compound  symmetry  system  functional  calculated minimum vertical band gap [eV]  measured
SrZn₂As₂  I4/mmm  -  HSE06  1.169  -
Ca₃SiO₄Br₂  P1̄  (010) surface, slab thickness = 14.6 Å  HSE06  5.455  -
Y₂GeSb  Cmcm  (001) surface, slab thickness = 4.1 Å  r2SCAN  0.742  -
HgSbP  P3m1  (112̄0) surface, slab thickness = 3.8 Å  HSE06  1.276  -
Ca2O2Cl3  C2/m  (010) surface, 8.0 Å film  HSE06  0.348  -
ordered In₀.₂₅Al₀.₇₅P  Cm  (010) surface, slab thickness = 5.9 Å  HISS  2.277  -
Sc₂InN₃  Pmmn  (010) surface, slab thickness = 9.1 Å  HSE06  2.523  -
GeS2  Fdd2  -  optPBE-vdW  2.480  -
NaAlSe2  I-42d  -  GW (G0W0@r²SCAN)  4.292  -
CaAuBiSe₃  P2₁/m  (100) surface, slab thickness = 15.1 Å  HSEsol  1.088  -
Y2SSeH2  P-3m1  -  optB88-vdW  2.068  -
Hf3S4Se2  P31m  sheet, 1 layer  vdW-DF3-opt2  1.685  -
KGeNO  Pca2₁  (100) surface, slab thickness = 11.5 Å  GAM  2.321  -
B4NP2As  Cm  (010) surface, 7.6 Å film  HSE06  1.873  -
ordered ScOCl₀.₅Br₀.₅  Pmm2  -  HSE06+D3  5.015  -
BaLa₂SnO₆  P2₁/c  (001) surface, slab thickness = 13.1 Å  PBEsol  2.753  -
KHBr2  I4/mcm  (100) surface, 3.6 Å film  LDA  4.641  -
Rb2AgRhCl6  -  (10-10) film, about 12 Å thick (on the ordered crystal's own axes), with Cs for the outermost Rb  HISS  3.771  -
SrGeF₆  R3̄m  (112̄0) surface, slab thickness = 10.7 Å  BEEF-vdW  5.995  -
SrS₃  P4̄2₁m  (100) surface, slab thickness = 6.7 Å  GW (G0W0@r²SCAN)  3.854  -
Mg₂SeI₂  P3̄m1  two-dimensional (2D) nanosheet, 1-layer slab  r²SCAN+D3(BJ)  3.803  -
Ba₂H₃I  P3̄m1  -  HSE06  3.581  -
BaZrO₃  R3̄c  -  HSEsol  4.660  BaZrO3 (cubic perovskite, Pm-3m): smallest direct gap 5.3 eV (Gamma-Gamma)
Ag₂HgSiSeTe₃  Cm  (010) surface, slab thickness = 8.8 Å  HSE06  2.070  -